Simulation summary

reaction Ti(CH₃)Cl₃* + H* → Ti(CH₃)Cl₂* + HCl* on the Si/Ti-terminated Ti₅Si₃(0001) surface | harmonic transition-state theory on optB88-vdW//rev-vdW-DF2 (remark: the same calculation in rev-vdW-DF2 missed its lab check on barriers; the program warned about an electronic state; probably too high; no saddle, and the path may rise further) | log10 of the forward rate constant in s⁻¹ at 200 °C, per site at unit coverages -22.7 | log10 of the forward rate constant in s⁻¹ at 300 °C, per site at unit coverages -16.4 | log10 of the forward rate constant in s⁻¹ at 400 °C, per site at unit coverages -12.0 | log10 of the reverse rate constant in s⁻¹ at 300 °C, per site at unit coverages -2.2
reaction Ni(EtCp)2* → Ni(cyclo[C(CHCH3)CHCHCHCH])(EtCp)* + H* on Al-terminated NiAl(100) | harmonic transition-state theory on RPBE//rev-vdW-DF2 | log10 k_fwd (s⁻¹) at 200 °C 4.3 | log10 k_fwd (s⁻¹) at 300 °C 5.9 | log10 k_fwd (s⁻¹) at 400 °C 7.1 | log10 of the reactive uptake coefficient per gas-surface collision at T = 300 °C -8.5
reaction HCOOH* → HCO* + OH* on Ru(0001) precovered with 1.3 (Cp) per nm², 1.59 nm² cell | harmonic transition-state theory on optB88-vdW//rev-vdW-DF2 (remark: the same calculation in rev-vdW-DF2 missed its lab check on clean surfaces' barriers) | log10 k_fwd (s⁻¹) at 200 °C 10.3 | log10 k_fwd (s⁻¹) at 300 °C 10.6 | log10 k_fwd (s⁻¹) at 400 °C 10.9
decomposition of surface-bound NbF₅ to surface-bound NbF₄ and F on Si-terminated NbSi₂(10-12) bearing an F precoverage of 13.7 per nm², 1.53 nm² cell | harmonic transition-state theory on optB88-vdW//rev-vdW-DF2 (remark: the same calculation in rev-vdW-DF2 missed its lab check on clean surfaces' barriers; the surface itself rearranges; an adsorbed state may be short-lived; it may split as it lands; the layer rearranges into a higher form than its reference, and a lower one may exist; may include a further rebuilding of the surface; no saddle, and the path may rise further; may be too fast, as any rise to the separated fragments isn't counted) | log10 k_fwd (s⁻¹) at 200 °C -19.0 | log10 k_fwd (s⁻¹) at 300 °C -14.0 | log10 k_fwd (s⁻¹) at 400 °C -10.5
the reaction AlCl3* → AlCl2* + Cl* on Al/Sc-terminated Al3Sc(111) precovered with 2.5 Me-amd per nm², 2.03 nm² cell, Me-amd: N,N'-dimethylacetamidinate | harmonic transition-state theory on rev-vdW-DF2 (remark: this method missed its lab check on clean surfaces' barriers; the layer rearranges into a higher form than its reference, and a lower one may exist; the saddle has no imaginary mode on a rigid slab; may be too fast, as any rise to the separated fragments isn't counted) | log10 k_fwd (s⁻¹) at 200 °C 8.4 | log10 k_fwd (s⁻¹) at 300 °C 9.2 | log10 k_fwd (s⁻¹) at 400 °C 9.7
the reaction Al(acac)(CH3)2* → Al(CH3)2* + acac* on Mo(321), acac: acetylacetonate | harmonic transition-state theory on r²SCAN+rVV10//rev-vdW-DF2 (remark: the same calculation in rev-vdW-DF2 missed its lab check on barriers) | log10 k_fwd (s⁻¹) at 200 °C 12.2 | log10 k_fwd (s⁻¹) at 300 °C 12.3 | log10 k_fwd (s⁻¹) at 400 °C 12.4 | log10 of the reverse rate constant in s⁻¹ at 300 °C, per site at unit coverages 11.0
Al–CH₃CH(CH₂)CH₃ bond cleavage in Al(CH₃CH(CH₂)CH₃)Br* to AlBr* + CH₃CH(CH₂)CH₃* on the Al-terminated (110) surface of D023-ZrAl₃ | harmonic transition-state theory on optB88-vdW//rev-vdW-DF2 (remark: the same calculation in rev-vdW-DF2 missed its lab check on barriers) | log10 k_fwd (s⁻¹) at 200 °C 7.1 | log10 k_fwd (s⁻¹) at 300 °C 8.0 | log10 k_fwd (s⁻¹) at 400 °C 8.7 | log10 of the reverse rate constant in s⁻¹ at 300 °C, per site at unit coverages 11.6
the reaction H2* → 2 H* on Ir(111) precovered with 2.9 PF3 per nm², 1.03 nm² cell | harmonic transition-state theory on RPBE//rev-vdW-DF2 (remark: a stray imaginary mode, so a lower structure may lie near; the saddle is mainly another motion than the bond's breaking) | log10 k_fwd (s⁻¹) at 200 °C 9.1 | log10 k_fwd (s⁻¹) at 300 °C 9.6 | log10 k_fwd (s⁻¹) at 400 °C 10.0 | log10 of the reverse rate constant in s⁻¹ at 300 °C, per site at unit coverages 6.6 | log10 of the reactive sticking coefficient at 300 °C, neglecting site blocking by the layer -2.4
the reaction Si3H8* → SiH3SiH2* + SiH3* on Ru/Si-terminated CsCl-type RuSi(110) precovered with 6.2 CO per nm², 0.97 nm² cell | harmonic transition-state theory on r²SCAN+rVV10//rev-vdW-DF2 (remark: the same calculation in rev-vdW-DF2 missed its lab check on clean surfaces' barriers; it may split as it lands; the barrier may be too high, as the path starts above the reactants' lowest state; the saddle has no imaginary mode on a rigid slab; the surface itself rearranges) | log10 k_fwd (s⁻¹) at 200 °C 0.9 | log10 k_fwd (s⁻¹) at 300 °C 2.8 | log10 k_fwd (s⁻¹) at 400 °C 4.2
cyclo[C(CH₃)(SiI)CHCHCHCH]* → cyclo[C(CH₃)(Si)CHCHCHCH]* + I* on the Si-terminated HfSi(210) surface (b < c < a setting) | harmonic transition-state theory on r²SCAN+rVV10//rev-vdW-DF2 (remark: the same calculation in rev-vdW-DF2 missed its lab check on barriers; no saddle, as the path falls straight to the products) | log10 k_fwd (s⁻¹) at 200 °C 9.5 | log10 k_fwd (s⁻¹) at 300 °C 10.0 | log10 k_fwd (s⁻¹) at 400 °C 10.4 | log10 of the reverse rate constant in s⁻¹ at 300 °C, per site at unit coverages 11.6
the reaction H2O* → OH* + H* on Al/Cu-terminated θ-CuAl2(101) | harmonic transition-state theory on RPBE//rev-vdW-DF2 | log10 k_fwd (s⁻¹) at 200 °C 9.2 | log10 k_fwd (s⁻¹) at 300 °C 9.8 | log10 k_fwd (s⁻¹) at 400 °C 10.3 | log10 of the reverse rate constant in s⁻¹ at 300 °C, per site at unit coverages 2.3 | log10 of the reactive uptake coefficient per gas-surface collision at T = 300 °C -4.1
decomposition of chemisorbed or physisorbed CH₃N(CH₂)CH₂CH₂N to surface-bound CH₂N(CH₂)CH₂CH₂N and H on Co/Si-terminated CoSi₂(110) | harmonic transition-state theory on optB88-vdW//rev-vdW-DF2 (remark: the same calculation in rev-vdW-DF2 missed its lab check on barriers) | log10 k_fwd (s⁻¹) at 200 °C 2.0 | log10 k_fwd (s⁻¹) at 300 °C 3.9 | log10 k_fwd (s⁻¹) at 400 °C 5.2 | log10 of the reverse rate constant in s⁻¹ at 300 °C, per site at unit coverages 6.5
SiIOCH(CH₃)₂* → SiOCH(CH₃)₂* + I* on C49 TiSi₂(021) (Si-terminated, a < c < b setting) | harmonic transition-state theory on RPBE//rev-vdW-DF2 (remark: the surface itself rearranges; no saddle, as the path falls straight to the products) | log10 k_fwd (s⁻¹) at 200 °C 10.0 | log10 k_fwd (s⁻¹) at 300 °C 10.5 | log10 k_fwd (s⁻¹) at 400 °C 10.8 | log10 of the reverse rate constant in s⁻¹ at 300 °C, per site at unit coverages 4.4
Ir(CH₂CHCH₂)(CO)₃(a) + H(a) → Ir(CO)₃(a) + CH₃CHCH₂(a) step at the silicon-terminated (011) plane of IrSi (indexed with b < a < c) | harmonic transition-state theory on optB88-vdW//rev-vdW-DF2 (remark: the same calculation in rev-vdW-DF2 missed its lab check on barriers; a lower path, on which other bonds change too, may exist; a much lower path may exist) | log10 of the forward rate constant in s⁻¹ at 200 °C, per site at unit coverages 2.8 | log10 of the forward rate constant in s⁻¹ at 300 °C, per site at unit coverages 5.0 | log10 of the forward rate constant in s⁻¹ at 400 °C, per site at unit coverages 6.5 | log10 of the reverse rate constant in s⁻¹ at 300 °C, per site at unit coverages -1.8
splitting of CHCCH* into co-products CHC* and CH* on the (100) face of rhodium | harmonic transition-state theory on rev-vdW-DF2 (remark: this method missed its lab check on barriers) | log10 k_fwd (s⁻¹) at 200 °C 4.3 | log10 k_fwd (s⁻¹) at 300 °C 5.8 | log10 k_fwd (s⁻¹) at 400 °C 6.9 | log10 of the reverse rate constant in s⁻¹ at 300 °C, per site at unit coverages -1.3
reaction AlH(CH3)2* → Al(CH3)2* + H* on Al-terminated γ-TiAl(110) precovered with 7.3 I per nm², 1.37 nm² cell | harmonic transition-state theory on optB88-vdW//rev-vdW-DF2 (remark: the same calculation in rev-vdW-DF2 missed its lab check on clean surfaces' barriers; the surface itself rearranges; the layer rearranges into a lower form than its reference; an adsorbed state may be short-lived; the layer has a lower arrangement that the search missed; counts from the reactant's rearranged layer; the search may have missed a lower arrangement of the layer; may include a further rebuilding of the surface; the barrier may be too low, as DFT didn't follow the whole path) | log10 k_fwd (s⁻¹) at 200 °C 8.4 | log10 k_fwd (s⁻¹) at 300 °C 9.1 | log10 k_fwd (s⁻¹) at 400 °C 9.6 | log10 of the reverse rate constant in s⁻¹ at 300 °C, per site at unit coverages 2.3